Simulation summary

1. rhombohedral Br6 In1 Li2 Na1 (R3): r2SCAN+rVV10 effective mass of conduction electrons within the a–b plane 0.70 m0, electron effective mass m$_e$* along the c direction 0.79 m0
2. rhombohedral Cu1 F6 Ni1 (R$\bar{3}$): r2SCAN+U effective mass of conduction electrons within the a–b plane 22 m0, electron effective mass m$_e$* along the c direction 22 m0
3. Ce3BiO4Cl4 (Pmm2): r2SCAN+U effective electron mass in the a direction 2.0 m0, electron effective mass m$_e$* along the b direction 2.2 m0, electron effective mass m$_e$* along the c direction 16 m0
4. orthorhombic Ba5 Ga2 Se8 (Cmce): r2SCAN+rVV10 effective electron mass in the a direction 0.54 m0, electron effective mass m$_e$* along the c direction 0.62 m0, electron effective mass m$_e$* along the b direction 0.63 m0
5. tetragonal Au1 Br1 Cs1 I2 (I4/mmm): r2SCAN+rVV10 effective mass of conduction electrons within the a–b plane 0.13 m0
6. tetragonal Ba1 La2 O5 Pd1 (P4/mbm): r²SCAN effective mass of conduction electrons within the a–b plane 6.1 m0, electron effective mass m$_e$* along the c direction 17 m0
7. Ba2CdO2I2 (C2/m): r2SCAN+rVV10 electron effective mass along a direction 16° from the reciprocal axis c* 0.34 m0, electron effective mass m$_e$* along the b direction 0.40 m0, electron mass 16° off the a-axis 0.59 m0
8. tetragonal Ag1 Ba2 O4 Sc1 (P4/mmm): r²SCAN effective mass of conduction electrons within the a–b plane 1.2 m0, electron effective mass m$_e$* along the c direction 4.2 m0
9. triclinic K$_2$NaH$_2$IO$_6$·4H$_2$O (P$\bar{1}$): r2SCAN+rVV10 electron mass 12° off the [011] direction 0.76 m0, effective mass of conduction electrons along a direction inclined 15° to the reciprocal lattice vector a* 0.88 m0, conduction-band effective mass at 21° to the b direction 0.95 m0
10. CH3N2ORb (Pbca): r2SCAN+rVV10 effective electron mass in the a direction 0.61 m0, electron effective mass m$_e$* along the c direction 0.62 m0, electron effective mass m$_e$* along the b direction 0.83 m0
11. monoclinic C$_{10}$H$_{18}$CdO$_9$ (C2/c): r2SCAN+rVV10 electron effective mass m$_e$* along the b direction 1.6 m0, effective electron mass in the a direction 2.1 m0, effective electron mass along c* 14 m0
12. monoclinic C$_6$H$_{10}$N$_2$Na$_2$O$_{10}$S$_2$Zn (P2$_1$/c): r2SCAN+rVV10 effective mass of conduction electrons along a direction inclined 4° to the reciprocal lattice vector a* 0.95 m0, electron effective mass m$_e$* along the b direction 1.9 m0, effective mass of electrons at an angle of 4° to the crystallographic c axis 2.1 m0
13. tetragonal Cl10 Mg3 Rb4 (I4/mmm): r2SCAN+rVV10 effective mass of conduction electrons within the a–b plane 0.40 m0, electron effective mass m$_e$* along the c direction 0.64 m0
14. matlockite-type barium fluoride bromide (P4/nmm): r2SCAN+rVV10 effective mass of conduction electrons within the a–b plane 0.42 m0, electron effective mass m$_e$* along the c direction 0.92 m0
15. C12H23NO4 (Cc): r2SCAN+rVV10 effective mass of electrons at an angle of 2° to the crystallographic c axis 3.0 m0, effective mass of conduction electrons along a direction inclined 2° to the reciprocal lattice vector a* 26 m0, electron effective mass m$_e$* along the b direction 36 m0
16. tetragonal Er1 Rb1 Te4 (P4/nbm): r2SCAN+rVV10 effective mass of conduction electrons within the a–b plane 0.43 m0, electron effective mass m$_e$* along the c direction 5.7 m0